{"compound": "BiIn₂Sb₃Te₉", "space_group": "P1, no. 1", "system": "neutral Sb-on-In antisite defect (Sb_In) (site 1 of 2), 30-atom cell", "method": "rVV10", "mean radial shift ⟨Δr⟩ of the defect's first neighbours (negative if inward) [angstrom]": 0.045, "maximum change in position of a host atom [angstrom]": 0.080}
{"compound": "LaAuO₃", "space_group": "P2₁/m, no. 11", "system": "neutral La-on-Au antisite defect (La_Au), 30-atom cell", "method": "HSE06 hybrid DFT", "mean radial shift ⟨Δr⟩ of the defect's first neighbours (negative if inward) [angstrom]": 0.214, "maximum change in position of a host atom [angstrom]": 0.261}
{"compound": "ordered MoSSe₀.₅Te₀.₅", "system": "two-dimensional structure", "method": "mTASK", "remark": "doubtful", "electron affinity [eV]": 3.36}
{"compound": "TaNb2Mo3", "space_group": "Amm2", "system": "(010) surface, 9.6 Å film", "method": "HSEsol", "work function [eV]": 3.75}
{"compound": "Mg2LaZn2", "system": "(100) film, about 9 Å thick (on the ordered crystal's own axes)", "method": "DFT (PBEsol)", "work function [eV]": 3.38}
{"compound": "ordered NbAs₀.₅P₀.₅", "space_group": "Pc, no. 7", "system": "neutral interstitial F (Fᵢ), 32-atom cell, from the pure elements", "method": "SG4", "remark": "doubtful: it includes the strain energy of another functional's geometry", "ΔE_f [eV]": -0.90}
{"compound": "La₂PSe", "space_group": "C2/c, no. 15", "method": "r2SCAN meta-GGA", "V/N [Å³/atom]": 28.2}
{"compound": "KCu₃Se₂", "space_group": "C2/m, no. 12", "system": "neutral K self-interstitial (Kᵢ), 36-atom cell, from the pure elements", "method": "DFT (PBEsol)", "ΔE_f [eV]": 1.73}